DFT results

PdNi3PtZr in Cc, no. 9 | r²SCAN | calculated band gap: 0.00 eV
Au2N2C2SO in Pm, no. 6 | TASK | calculated band gap: 2.29 eV
C6H4F8N2O6 in P-1, -1% uniaxial strain along [100] | HSE06+D3 | calculated band gap: 6.36 eV
SnC2O4 in C2/c, -1.5% biaxial strain in the (001) plane, other dimensions held | r²SCAN+rVV10 | calculated band gap: 2.68 eV
Sn2CuNi2 in P3m1, no. 156 | LDA | calculated band gap: 0.00 eV
BiSbO4 (bismuth antimonate) in Cmmm, no. 65 | DD-r²SCANH | calculated band gap: 2.40 eV
Hg6SSe2Te3 in Pmm2, no. 25 | GGA-PBEsol | calculated band gap: 0.00 eV
ordered Cu2Sn0.5Ge0.5Te3 in Cm, no. 8 | r²SCAN | calculated band gap: 0.00 eV
Cd2HgS2Te in Cm | HSE | calculated band gap: 0.92 eV
Re3FePdNi3 in P4mm, on the lattice of Co3FePdNi3 | HSE | calculated band gap: 0.00 eV
Zn2Cd3MgS6 in P3m1, no. 156, -3% biaxial strain in the (11-20) plane | LDA | calculated band gap: 1.18 eV
CePt4In in F-43m | rev-vdW-DF2 | calculated band gap: 0.00 eV; vs lab value: band gap 0 eV (cubic, a metal, no gap)
Ge2Sb2Se5 in P-3m1, +1% uniaxial strain along [1-100] | rev-vdW-DF2 | calculated band gap: 0.00 eV
Zr2GeC in P6_3/mmc, no. 194, on the lattice of Zr2PbC | HSE | calculated band gap: 0.00 eV
VBaNaF6 in P312, no. 149, +1% biaxial strain in the (0001) plane | HSE | calculated band gap: 3.73 eV
InAsSTe2 in Imm2, on the lattice of InSbSTe2 | HSE | calculated band gap: 0.00 eV